Calculated properties

the reaction Hf(CH3)Cp2* → Hf(CH3)(Cp)* + (Cp)* on Hf/N-terminated HfN(100) was studied in optB88-vdW//rev-vdW-DF2 (remark: the same calculation in rev-vdW-DF2 missed its lab check), where its transition-state energy relative to the adsorbed reactant equals 0.99 eV. Within PBEsol (partly with r2SCAN force constants) + T-matrix and Boltzmann transport, a selenium-on-oxygen substitution (SeO) in cubic indium oxide (charge +4, Se relaxed off the site, like an interstitial beside a vacancy, no free-carrier scattering, 1e20 defects/cm³) (remark: the same calculation in r2SCAN missed its lab check on dopants that give free carriers; the defect's scattering is probably a little low) is found to have an avg. phonon-defect relaxation rate 1/τ$_{def}$ (f = 0.5 THz) of 0.46 ns⁻¹, an avg. phonon-defect relaxation rate 1/τ$_{def}$ (f = 1 THz) of 10 ns⁻¹, an avg. phonon-defect relaxation rate 1/τ$_{def}$ (f = 1.5 THz) of 140 ns⁻¹, an avg. phonon-defect relaxation rate 1/τ$_{def}$ (f = 2 THz) of 220 ns⁻¹, an avg. phonon-defect relaxation rate 1/τ$_{def}$ (f = 3 THz) of 190 ns⁻¹ and an avg. phonon-defect relaxation rate 1/τ$_{def}$ (f = 4 THz) of 170 ns⁻¹. a three-N-backbonded Si dangling bond plus SH near the interface between Si$_3$N$_4$ and the polar faces of GaN (5.1 Å into the amorphous Si3N4 from interface 2, the N face, (000-1), of GaN against Si3N4) was studied in r2SCAN (remark: one site in one model; this method missed its lab check), where its S–H interatomic distance, q = 0 equals 1.349 Å, its harmonic-approximation S-H stretch wavenumber ν̃ at q = 0 equals 2533 cm^-1, its anharmonic S-H stretch wavenumber, charge state 0 equals 2384 cm^-1, its S-D stretch frequency in the harmonic approximation, charge state 0 equals 1819 cm^-1 and its anharmonically corrected S-D stretch wavenumber for charge state 0 equals 1742 cm^-1. Within RPBE//rev-vdW-DF2, CH3N(CH3)NH adsorbed on Pt(111) (remark: the same calculation in rev-vdW-DF2 missed its lab check) is found to have a formation energy w.r.t. CH$_4$(g) + NH$_3$(g) + H$_2$(g) of 4.04 eV.